Q: What does PBE give for Zn6S3SeTe2 in P3m1?
A: The volume per atom is 23.8 Å³/atom.

Task: estimate the PET-OMat-S (machine-learned potential) result for Co$_{12}$FeMn$_{3}$ in P4/mmm, No. 123.
Answer: volume per atom 10.2 Å³/atom